rev-vdW-DF2 run on hydroxylated α-cristobalite SiO2(101) (single silanols, 4.9 OH/nm²), band of the Hf-O stretch of OH bonded to Hf (the 3rd highest in wavenumber of 3 such; 2 modes per cell) at the reacting site after the step O-HfCl(OH)2* + H2O → O-Hf(OH)3* + HCl (earlier: HfCl4 binds at O-H and loses Cl as HCl, then H2O replaces the grafted group's Cl with OH, releasing HCl (twice)), cell area 1.6 nm² (remark: the product may have lower forms) finished: mean length of the stretching bonds = 2.029 Å
PBEsol run on clean (110) surface of molybdenum, band of the antisymmetric C-H stretch of CH3 bonded to Si (2 modes per cell) at the reacting site before the step Cl* + SiMe3* → SiMe3Cl (earlier: SiMe3Cl dissociates at its bond to Cl), cell area 1.1 nm² finished: mean length of the stretching bonds = 1.103 Å